[HSE06 hybrid DFT] orthorhombic Cu2MgCa2 in Immm: lowest zone-center optical phonon frequency (negative if imaginary) = 98.44 cm⁻¹
[PET-OMAD-S (machine-learned potential)] monoclinic Sn4In3 in C2/m: lowest zone-center optical phonon frequency (negative if imaginary) = 36.26 cm⁻¹
[PET-OMat-S (machine-learned potential)] tetragonal Al3CoCu2 in P4/mmm: lowest zone-center optical phonon frequency (negative if imaginary) = 118.2 cm⁻¹
[r²SCAN+D3(BJ)] triclinic C10H16O5 in P1, 1 GPa: lowest zone-center optical phonon frequency (negative if imaginary) = 70.96 cm⁻¹
[r2SCAN meta-GGA] trigonal FeTi2F9 in P-3m1 (remark: doubtful): lowest zone-center optical phonon frequency (negative if imaginary) = -1181 cm⁻¹
[PET-OMat-S (machine-learned potential)] ScNi2InN in P4/mmm: lowest zone-center optical phonon frequency (negative if imaginary) = 67.42 cm⁻¹
[PET-OMat-S (machine-learned potential)] trigonal Mg4Cd2S5Se in P3m1: lowest zone-center optical phonon frequency (negative if imaginary) = 30.69 cm⁻¹
[GFN1-xTB (tight binding)] B2NAs, sheet: lowest zone-center optical phonon frequency (negative if imaginary) = 142.8 cm⁻¹